HSE06 predicts that a substitutional carbon impurity at the nitrogen site in calcium lanthanum tin nitride (CaLa2SnN) [P2/m, no. 10] (1 in every 6 substituted) has a ΔE_sub of 2.5 eV.
r2SCAN+SOC gives a substitutional iodine impurity at the selenium site (site 3 of 5) in titanium selenide (Ti3Se5) [P-1, no. 2] (1 in every 20 substituted) (remark: doubtful: it includes the strain energy of another functional's geometry) a ΔE_sub of 1.0 eV.
PET-OMat-S (machine-learned potential) gives a substitutional sulfur impurity at the selenium site (next to 4 Cu) in Cu4TeSe5 [Pmmn, no. 59] (1 in every 20 substituted) a ΔE_sub of -0.1 eV.
PBEsol predicts that a substitutional bismuth impurity at the yttrium site (12-fold site) in yttrium silicide (YSi3) [I4/mmm, no. 139] (1 in every 8 substituted) (remark: doubtful) has a ΔE_sub of 4.3 eV.
r2SCAN+SOC predicts that a substitutional thallium impurity at the aluminum site in Pt4Pd3Al intermetallic [C2/m, no. 12] (1 in every 4 substituted) (remark: doubtful: it includes the strain energy of another functional's geometry) has a ΔE_sub of 2.7 eV.
r2SCAN predicts that a substitutional germanium impurity at the sulfur site in famatinite Cu3SbS4 [I-42m, no. 121] (1 in every 16 substituted) has a ΔE_sub of 1.6 eV.
LDA predicts that Se substituting for O (site 2 of 4) in CaTe3O8 [C2/c] (1 in 16) (remark: doubtful: it includes the strain energy of another functional's geometry) has a ΔE_sub of 4.3 eV.
r2SCAN+D3(BJ) predicts that a substitutional selenium impurity at the iodine site (site 3 of 6) in magnesium iodide (MgI2) [P3m1, no. 156] (1 in every 24 substituted) has a ΔE_sub of 1.9 eV.
PBEsol gives a substitutional iron impurity at the nickel site in Ta3Ni intermetallic [Pm-3n, no. 223] (1 in every 8 substituted) a ΔE_sub of -0.1 eV.
rev-vdW-DF2 gives a substitutional chlorine impurity at the tellurium site (site 2 of 7) in W4STe7 [Cm, no. 8] (1 in every 14 substituted) (remark: doubtful: it includes the strain energy of another functional's geometry) a ΔE_sub of 0.0 eV.
PBEsol predicts that a substitutional molybdenum impurity at the vanadium site (next to 1 Rh and 13 V) in V7Rh intermetallic [I4/mmm, no. 139] (1 in every 28 substituted) has a ΔE_sub of -0.1 eV.
PBEsol gives a substitutional zinc impurity at the aluminum site in nickel aluminum germanide (Ni5Al2Ge) [C2/m, no. 12] (1 in every 8 substituted) a ΔE_sub of 0.6 eV.
r2SCAN+rVV10+SOC predicts that Hg substituting for Cu in K4Cu2SbBi [Amm2] (1 in 8) (remark: doubtful: it includes the strain energy of another functional's geometry) has a ΔE_sub of -0.1 eV.
HSE06 predicts that a substitutional chlorine impurity at the fluorine site (site 2 of 3) in SbAuF6 [P-1, no. 2] (1 in every 24 substituted) (remark: doubtful: the cell isn't fully relaxed) has a ΔE_sub of 1.4 eV.
r2SCAN gives a substitutional chlorine impurity at the tellurium site in magnesium palladium telluride (MgPd5Te) [P4/mmm, no. 123] (1 in every 4 substituted) a ΔE_sub of 1.6 eV.
HSE06 predicts that a substitutional lithium impurity at the aluminum site in titanium aluminum nitride (Ti2AlN) [P63/mmc, no. 194] (1 in every 8 substituted) has a ΔE_sub of 1.7 eV.